[rev-vdW-DF2] V2GaC in P63/mmc, -1% biaxial strain in the (0001) plane: near-Fermi-level density of states (DOS, window half-width ≈ 0.2 eV) = 0.585 states/eV per atom
[GGA-PBEsol] Zr₈Ti in No. 191: near-Fermi-level density of states (DOS, window half-width ≈ 0.2 eV) = 0.999 states/eV per atom, isotropic shear modulus μ (Hill approximation) = 46.85 GPa, Hill-averaged Young's modulus = 122.1 GPa, elastic stiffness c11 = 182.3 GPa, elastic stiffness c12 = 78.48 GPa, elastic stiffness c13 = 48.38 GPa
[PBEsol+SOC] MgAuAg in I4mm: near-Fermi-level density of states (DOS, window half-width ≈ 0.2 eV) = 0.300 states/eV per atom
[mBEEF] VMoB2 in Amm2: near-Fermi-level density of states (DOS, window half-width ≈ 0.2 eV) = 0.447 states/eV per atom, ⟨vF⟩ = 4.599 10⁵ m/s
[r²SCAN] SnSc₄Se₃ in No. 65, -2.25% biaxial strain in the (010) plane: near-Fermi-level density of states (DOS, window half-width ≈ 0.2 eV) = 0.430 states/eV per atom, average in-plane stress (tensile positive) = -5.232 GPa
[GGA-PBEsol] CuAg in No. 11, -0.75% uniaxial strain along [001]: near-Fermi-level density of states (DOS, window half-width ≈ 0.2 eV) = 0.311 states/eV per atom, strain energy = 0.279 meV atom⁻¹, applied uniaxial stress (σ > 0 for tension) = -0.605 GPa
[r²SCAN] ordered Sr₃Al₀.₅In₀.₅O in No. 225, +0.75% biaxial strain in the (001) plane: near-Fermi-level density of states (DOS, window half-width ≈ 0.2 eV) = 0.852 states/eV per atom, strain energy = 0.316 meV atom⁻¹, average in-plane stress (tensile positive) = 0.305 GPa
[r²SCAN] RuNb₈ in No. 139: near-Fermi-level density of states (DOS, window half-width ≈ 0.2 eV) = 0.963 states/eV per atom
[r²SCAN] InCuSe₂ in No. 166, -1.5% biaxial strain in the (0001) plane: near-Fermi-level density of states (DOS, window half-width ≈ 0.2 eV) = 0.446 states/eV per atom, ⟨vF⟩ = 4.415 10⁵ m/s, strain energy = 3.785 meV atom⁻¹, average in-plane stress (tensile positive) = -2.082 GPa
[optPBE-vdW] Zn₄Cu₃Mn in No. 123: near-Fermi-level density of states (DOS, window half-width ≈ 0.2 eV) = 0.346 states/eV per atom, spin polarisation of the electronic states near the Fermi level = -18.59 %, largest local magnetic moment (spin contribution) = 2.646 μB
[r²SCAN] IrY₃ in No. 63, at 2 GPa: near-Fermi-level density of states (DOS, window half-width ≈ 0.2 eV) = 0.971 states/eV per atom
[HSE] NaCl-type HgSe: near-Fermi-level density of states (DOS, window half-width ≈ 0.2 eV) = 0.398 states/eV per atom, ⟨vF⟩ = 6.673 10⁵ m/s
[r2SCAN+rVV10] In₄CuNi₂ in No. 166: near-Fermi-level density of states (DOS, window half-width ≈ 0.2 eV) = 0.506 states/eV per atom
[rVV10] DyIBr in No. 11, on the lattice of LaIBr: near-Fermi-level density of states (DOS, window half-width ≈ 0.2 eV) = 2.267 states/eV per atom, spin polarisation of the electronic states near the Fermi level = -82.42 %, largest local magnetic moment (spin contribution) = 4.256 μB
[GGA-PBEsol] FeIr3 in Pm-3m (remark: not the ground state; doubtful): near-Fermi-level density of states (DOS, window half-width ≈ 0.2 eV) = 1.097 states/eV per atom, ⟨vF⟩ = 5.212 10⁵ m/s, isotropic shear modulus μ (Hill approximation) = 249.2 GPa, Hill-averaged Young's modulus = 610.1 GPa, elastic stiffness c11 = 623.1 GPa, elastic stiffness c12 = 241.4 GPa
[rSCAN] PtVHf₂ in No. 123: near-Fermi-level density of states (DOS, window half-width ≈ 0.2 eV) = 1.004 states/eV per atom, ⟨vF⟩ = 3.680 10⁵ m/s
[r²SCAN] Bi₂ZrAgTe₄ in No. 10, at 2 GPa (remark: doubtful): near-Fermi-level density of states (DOS, window half-width ≈ 0.2 eV) = 0.488 states/eV per atom
[GGA-PBEsol] Al₃NiCo in No. 44, +1% biaxial strain in the (100) plane: near-Fermi-level density of states (DOS, window half-width ≈ 0.2 eV) = 0.621 states/eV per atom, strain energy = 2.061 meV atom⁻¹, average in-plane stress (tensile positive) = 2.603 GPa
[GGA-PBEsol] Sc2FeCo3 in R-3m, +1.6% biaxial strain in the (0001) plane: near-Fermi-level density of states (DOS, window half-width ≈ 0.2 eV) = 1.122 states/eV per atom, spin polarisation of the electronic states near the Fermi level = -22.82 %, largest local magnetic moment (spin contribution) = 2.024 μB, magnetocrystalline anisotropy energy (positive for an easy axis) = -0.081 meV atom⁻¹, MAE per unit volume (positive for easy-axis anisotropy) = -0.976 MJ/m³, orbital magnetic moment of the most magnetic element = 0.041 μB
[GGA-PBEsol] VTiB₂ in No. 26, at 5 GPa: near-Fermi-level density of states (DOS, window half-width ≈ 0.2 eV) = 0.421 states/eV per atom
[OFR2] Hf3AuN in Pm-3m, -1% biaxial strain in the (110) plane: near-Fermi-level density of states (DOS, window half-width ≈ 0.2 eV) = 0.525 states/eV per atom, strain energy = 3.323 meV atom⁻¹, average in-plane stress (tensile positive) = -3.257 GPa
[HSE] Pt₂NiCu in No. 2: near-Fermi-level density of states (DOS, window half-width ≈ 0.2 eV) = 0.301 states/eV per atom, spin polarisation of the electronic states near the Fermi level = -17.94 %, largest local magnetic moment (spin contribution) = 1.401 μB
[r²SCAN] NiMo₇ in No. 10: near-Fermi-level density of states (DOS, window half-width ≈ 0.2 eV) = 0.797 states/eV per atom
[GGA-PBEsol] Sc₄PTeSeS in No. 10: near-Fermi-level density of states (DOS, window half-width ≈ 0.2 eV) = 0.448 states/eV per atom
[r²SCAN] Mo₂Zr₄C₃ in No. 156: near-Fermi-level density of states (DOS, window half-width ≈ 0.2 eV) = 0.941 states/eV per atom
[PBEsol+SOC] L12 Rh₃V: near-Fermi-level density of states (DOS, window half-width ≈ 0.2 eV) = 0.612 states/eV per atom, ⟨vF⟩ = 4.707 10⁵ m/s
[LAK] ordered Fe₃Sn₀.₅Si₀.₅ in No. 166: near-Fermi-level density of states (DOS, window half-width ≈ 0.2 eV) = 0.544 states/eV per atom, spin polarisation of the electronic states near the Fermi level = -47.26 %, largest local magnetic moment (spin contribution) = 2.873 μB
[r2SCAN+D3(BJ)] PtSnS₂Te₂ in No. 10, on the lattice of TiPtS2Te2: near-Fermi-level density of states (DOS, window half-width ≈ 0.2 eV) = 0.250 states/eV per atom
[r²SCAN] Mo₄W₂NbTa₂ in No. 12: near-Fermi-level density of states (DOS, window half-width ≈ 0.2 eV) = 0.412 states/eV per atom
[PBEsol+SOC] Ba2CaReO6 in I4/m: near-Fermi-level density of states (DOS, window half-width ≈ 0.2 eV) = 0.455 states/eV per atom
[r²SCAN] PbAlZn₄Y₄ in No. 83: near-Fermi-level density of states (DOS, window half-width ≈ 0.2 eV) = 0.529 states/eV per atom
[r2SCAN+SOC] Bi₅InSr₂ in No. 65: near-Fermi-level density of states (DOS, window half-width ≈ 0.2 eV) = 0.559 states/eV per atom, total energy with respect to the I4/mmm structure = -8.76 meV atom⁻¹